Computed values

RbAg3TiSe4 (P-43m) | r²SCAN+rVV10 | volume: 29.4 Å³ per atom